DFT results

RuSi (Pm-3m), C_{i} diffusion by r²SCAN (remark: not checked against measurements) => migration barrier for 3D diffusion without ZPE correction 1.60 eV, migration energy for three-dimensional diffusion including zero-point energy 1.57 eV
TiN (Fm-3m), F_{i} diffusion by r2SCAN+rVV10 on rescaled r2SCAN geometries (remark: not checked against measurements) => migration barrier for 3D diffusion without ZPE correction 1.19 eV, energy barrier to diffusion in 3D with zero-point vibrational energy from r2SCAN 1.16 eV